Computed values

At the DFT (r2SCAN) level, Zn3PtY4 [No. 123] shows a plasma energy of 3.81 eV, an rms band velocity at the Fermi level of 4.15 ×10⁵ m/s, a product of electrical resistivity ρ and carrier mean free path λ of 15.0 ×10⁻¹⁶ Ω m², a smallest intraband plasma frequency of 2.96 eV, a highest plasma frequency ωp in any direction of 4.17 eV and a resistivity–mean free path product along the best axis of 13.0 ×10⁻¹⁶ Ω m². According to DFT (r2SCAN), MnNiSb2 [P-3m1] has a plasma energy of 4.37 eV, an rms band velocity at the Fermi level of 5.02 ×10⁵ m/s, a product of electrical resistivity ρ and carrier mean free path λ of 14.1 ×10⁻¹⁶ Ω m², a smallest intraband plasma frequency of 3.87 eV, a highest plasma frequency ωp in any direction of 4.60 eV and a resistivity–mean free path product along the best axis of 13.0 ×10⁻¹⁶ Ω m². At the DFT (r2SCAN) level, ZnPd2Ti [No. 59] shows a plasma energy of 3.66 eV, an rms band velocity at the Fermi level of 3.68 ×10⁵ m/s, a product of electrical resistivity ρ and carrier mean free path λ of 14.7 ×10⁻¹⁶ Ω m², a smallest intraband plasma frequency of 3.24 eV, a highest plasma frequency ωp in any direction of 3.95 eV and a resistivity–mean free path product along the best axis of 12.9 ×10⁻¹⁶ Ω m². At the DFT (r2SCAN) level, AlCo2La2C [No. 71] shows a plasma energy of 2.27 eV, an rms band velocity at the Fermi level of 2.54 ×10⁵ m/s, a product of electrical resistivity ρ and carrier mean free path λ of 26.8 ×10⁻¹⁶ Ω m², a smallest intraband plasma frequency of 2.07 eV, a highest plasma frequency ωp in any direction of 2.53 eV and a resistivity–mean free path product along the best axis of 22.6 ×10⁻¹⁶ Ω m². At the DFT (r2SCAN) level, Pd2YEu [No. 38] shows a plasma energy of 3.28 eV, an rms band velocity at the Fermi level of 3.83 ×10⁵ m/s, a product of electrical resistivity ρ and carrier mean free path λ of 18.8 ×10⁻¹⁶ Ω m², a smallest intraband plasma frequency of 2.97 eV, a highest plasma frequency ωp in any direction of 3.45 eV and a resistivity–mean free path product along the best axis of 16.0 ×10⁻¹⁶ Ω m². At the DFT (r2SCAN) level, CuCa2Ge6 [No. 38] shows a plasma energy of 5.07 eV, an rms band velocity at the Fermi level of 7.99 ×10⁵ m/s, a product of electrical resistivity ρ and carrier mean free path λ of 16.9 ×10⁻¹⁶ Ω m², a smallest intraband plasma frequency of 1.56 eV, a highest plasma frequency ωp in any direction of 6.29 eV and a resistivity–mean free path product along the best axis of 11.0 ×10⁻¹⁶ Ω m². At the DFT (r2SCAN) level, Hf2Rh4Pt2B [I4/mmm] shows a plasma energy of 3.14 eV, an rms band velocity at the Fermi level of 3.14 ×10⁵ m/s, a product of electrical resistivity ρ and carrier mean free path λ of 17.4 ×10⁻¹⁶ Ω m², a smallest intraband plasma frequency of 3.07 eV, a highest plasma frequency ωp in any direction of 3.17 eV and a resistivity–mean free path product along the best axis of 16.6 ×10⁻¹⁶ Ω m². According to DFT (r2SCAN), MgTi5Ir6 [Immm] has a plasma energy of 4.32 eV, an rms band velocity at the Fermi level of 3.72 ×10⁵ m/s, a product of electrical resistivity ρ and carrier mean free path λ of 10.9 ×10⁻¹⁶ Ω m², a smallest intraband plasma frequency of 2.93 eV, a highest plasma frequency ωp in any direction of 6.15 eV and a resistivity–mean free path product along the best axis of 5.29 ×10⁻¹⁶ Ω m².